Calculated properties

| compound | symmetry | theory | remark | result |
|---|---|---|---|---|
| Ca2GeMg2Si | P4mm, No. 99 | r2SCAN | - | energy separation ΔE to the next valence band 0.00 eV |
| Bi2Ti4W | I4/mcm, No. 140 | r2SCAN | - | average titanium spin moment with its induced spin polarisation included 0.18 μB |
| PdIn6 | P4/mmm | r2SCAN | - | width of the hyperbolic region 0.00 eV; average interband ε₂ between 800 and 2500 nm 76 |
| AgSn4(PO4)6 | P-1 | r2SCAN | - | energy separation between the spin-up and spin-down valence band maxima 0.08 eV; opposite-spin CBM relative to the overall CBM 4.02 eV |
| C10H22O4SeSn2 | P-1 | r2SCAN+rVV10 shifted to the HSE06 gap | - | long-wavelength index of refraction 1.69; electronic part of the relative permittivity (ε_el) 2.85; n(589 nm) 1.71; birefringence in the long-wavelength limit 0.040; Δn(589 nm) 0.042; Abbe number 43 |
| CaClI | Pnma, No. 62 | r2SCAN+rVV10 | - | average Bader volume per Ca atom 13.9 Å^3; average Bader volume per I atom 53.2 Å^3; average Bader volume per Cl atom 34.4 Å^3 |
| Au4Nb5Pd | P4/mmm, No. 123 | r2SCAN | - | stiffness coefficient c11 286 GPa; stiffness coefficient c12 114 GPa; stiffness coefficient c13 169 GPa; stiffness coefficient c33 280 GPa; stiffness coefficient c44 116 GPa; stiffness coefficient c66 35.6 GPa |
| Dy2S2ICl | Pmm2 | r2SCAN+rVV10 | 4f levels left out | energy above the hull (EAH) 16 meV/atom; mass density 5.12 g cm⁻³; formation energy with SOC -2.296 eV per atom |
| LiPoTl | P4/nmm, No. 129 | r2SCAN+rVV10 | - | volume 30 Å^3/atom |
| B4MoTb | Pbam, No. 55 | r2SCAN | - | energy separation ΔE to the next valence band 0.00 eV |
| Ba2NaO6Pu | Fm-3m, No. 225 | r2SCAN | - | Pu-projected spin moment magnitude from a calculation with spin-orbit coupling 1.06 μB |
| Zr2Rh2Sn | P4/mbm | r2SCAN | - | average Bader charge of Zr 1.63 e; average Bader charge of Rh -1.45 e; average Bader charge of Sn -0.36 e |
| C16H10AgClN2O4 | Pc, No. 7 | r2SCAN+rVV10 | - | stiffness coefficient c11 22.8 GPa; stiffness coefficient c12 13.2 GPa; stiffness coefficient c13 11.9 GPa; stiffness coefficient c22 18.1 GPa; stiffness coefficient c23 12.4 GPa; stiffness coefficient c33 33.9 GPa |
| MgSbSn | Cm, No. 8 | r2SCAN+rVV10 | - | centroid of the occupied Sb 5p PDOS (E_F = 0) -2.29 eV |
| Zr4Ga2Al9Si | Pmmm | r2SCAN | - | interband part of Im ε(ω) at a photon energy of 0.5 eV 34; interband part of Im ε(ω) at a photon energy of 0.75 eV 24; interband part of Im ε(ω) at a photon energy of 1 eV 27; interband part of Im ε(ω) at a photon energy of 1.25 eV 26; interband part of Im ε(ω) at a photon energy of 1.5 eV 26; interband part of Im ε(ω) at a photon energy of 2 eV 32 |
| TlAuCl2F2 | C2/c | r2SCAN+rVV10 | - | Au–F nearest-neighbor distance 1.94 Å; Au–Cl nearest-neighbor distance 2.29 Å; Tl–F nearest-neighbor distance 2.73 Å |